Simulation summary

With HSE, we obtain for TlCdMoF7 (Cmcm) a calculated E_g^dir of 3.80 eV. Calculations on C14H8N4S6 (P-1) with HSE yield a calculated E_g^dir of 1.28 eV and a calculated band gap including spin-orbit coupling of 1.26 eV. With HSE, we obtain for glaserite-type Tl2MoO4 (P-3m1) a calculated E_g^dir of 4.25 eV, a calculated band gap including spin-orbit coupling of 3.90 eV and a calculated spin-orbit-corrected direct band-gap energy of 4.08 eV. Calculations on Na4Ca2TiP4 (Cc) with HSE yield a calculated E_g^dir of 2.31 eV and a calculated band gap including spin-orbit coupling of 2.02 eV. With HSE, we obtain for RbAgThS3 (Cmcm) a calculated E_g^dir of 3.41 eV, a calculated band gap including spin-orbit coupling of 3.36 eV and a calculated spin-orbit-corrected direct band-gap energy of 3.41 eV. With HSE, we obtain for FrCuVF6 (Imma) a calculated E_g^dir of 2.80 eV and a calculated band gap including spin-orbit coupling of 2.78 eV. With HSE, we obtain for RbK2PuI6 (R3) a calculated E_g^dir of 3.04 eV. With HSE, we obtain for BaSrH3Br (P3m1) a calculated E_g^dir of 3.22 eV and a calculated band gap including spin-orbit coupling of 3.03 eV. Calculations on KNa2IrO4 (I-4) with HSE yield a calculated E_g^dir of 1.47 eV. With HSE, we obtain for Cu8O7 (Cm) a calculated E_g^dir of 0.48 eV. Calculations on alpha-Zr2O(PO4)2 (C2/m) with HSE yield a calculated E_g^dir of 6.23 eV and a calculated band gap including spin-orbit coupling of 6.05 eV. With HSE, we obtain for Bi2GaS4Cl (C2/m) a calculated E_g^dir of 2.18 eV, a calculated band gap including spin-orbit coupling of 1.95 eV and a calculated spin-orbit-corrected direct band-gap energy of 2.01 eV. Calculations on C10H7ClN2O2 (P21) with HSE yield a calculated E_g^dir of 2.22 eV and a calculated band gap including spin-orbit coupling of 1.95 eV. Calculations on KLiPaS3 (P2_1/m) with HSE yield a calculated E_g^dir of 2.11 eV. Calculations on Na3MoO3F3 (R3) with HSE yield a calculated E_g^dir of 5.75 eV and a calculated band gap including spin-orbit coupling of 5.58 eV. Calculations on Na4GeS4 (P-42_1c) with r²SCAN yield a calculated E_g^dir of 2.92 eV.